formula, symmetry, system, method, result, experiment
SnSi, Pmma, (010)-plane biaxial strain: -3%, GFN1-xTB (tight binding), average volume per atom 26.5 Å³/atom, -
CdMnO2, R-3m, +2.4% biaxial strain in the (0001) plane, AM05, net magnetization 1.24 μ_B/atom, -
Bi (bismuth), Im-3m, -, DFT (LDA), K0 65 GPa, "Bi (I, R-3m): bulk modulus 31.5 GPa"
MnP-type nickel monosilicide, Pnma, -, DFT (LDA), average DOS within approximately ±0.2 eV of the Fermi level 0.256 states/eV per atom, -
BiAs (bismuth arsenide), P6₃mc, -, PET-MAD-S 1.6 (machine-learned potential), enthalpy of formation 0.19 eV per atom, -
Cu₅Mg₃, C222, [001] axis strained uniaxially by -2%, EAM (force field), average volume per atom 16.0 Å³/atom, -
Pd₂SrAs₂, I4/mmm, (001)-plane biaxial strain: +2%, DFT-r2SCAN, strain energy 5.697 meV per atom; mean in-plane stress σ∥ (positive = tensile) 2.380 GPa, -
CuPd₈Eu₃As₆, C2/m, -, PBE+U, enthalpy of formation -0.70 eV per atom, -